Calculated properties

Compound & Symmetry & System & Functional & Remark & Result \\
\hline
K2LiScBr6 & P4/mbm & - & DFT (LDA) & - & volume 27.3 A^3/atom \\
Rb2LiAuH6 & I4/mmm, tetragonal & uniaxial strain ∥ [100]: -0.5% & DFT-PBEsol & doubtful & harmonic mean of the directional hole effective masses 0.765 mₑ \\
Nb2PdTe4 & C2/m, monoclinic & - & DFT-PBEsol & - & frequency of the lowest Γ-point optical mode (negative values denote imaginary frequencies) 48.59 cm⁻¹ \\
SrYMg4Pt2 & Amm2 & -2% uniaxial strain along [100] & MACE-MPA-0 (machine-learned potential) & - & strain energy E_s 1.427 meV per atom; stress along the uniaxial loading direction (positive for tension) -0.992 GPa \\
Cu2ZnSnS3Se & Cc, monoclinic & +2% equibiaxial strain in (001) & DFT-r2SCAN & - & computed band gap E_g 0.00 eV \\
Cr3Co & Pm-3n, cubic & - & DFT (LDA) & - & density of states within about 0.2 eV of the Fermi energy 1.655 states/eV per atom; spin polarisation near the Fermi level -3.14 %; max. atomic spin moment m_s 0.322 μ_B \\
BaSrGeAs2 & P2_1, monoclinic & -0.75% equibiaxial strain in (001) & DFT-r2SCAN & - & volume 29.6 A^3/atom \\
ScNiPd3In & R3m, rhombohedral & - & DFT-PBEsol & without LO-TO splitting & highest optical phonon frequency at Γ 329 cm⁻¹ \\
Ta4Fe5Ge & P4/mmm, tetragonal & at the lattice parameters of V4Fe5Ge & DFT-r2SCAN & - & average nearest-neighbour interatomic distance 2.523 angstrom; mean bond length between the Ta site and its 8 nearest neighbours 2.556 angstrom \\
YCr2AlO6 & R3, rhombohedral & - & DFT-HSE06 & - & total magnetic moment per atom 0.60 μ_B/atom \\
PtNi7 & P-6m2, hexagonal & - & DFT (LDA) & - & density of states within about 0.2 eV of the Fermi energy 1.928 states/eV per atom; spin polarisation near the Fermi level -79.27 %; max. atomic spin moment m_s 0.689 μ_B \\
FeCo4Pt & P6/mmm, hexagonal & - & DFT-HSE06 & - & computed band gap E_g 0.00 eV \\